Within HISS, an In-centred dangling bond with As₂O₂ back-bonding near the In-terminated InAs(001)/Al2O3 interface (distance into InAs from interface 1: 1.0 Å (upper cation-terminated (001) face of InAs, Al2O3 overlayer)) (remark: one site in one model; shallow levels aren't counted) is found to have a charge state stable throughout the band gap of InAs of 1 e.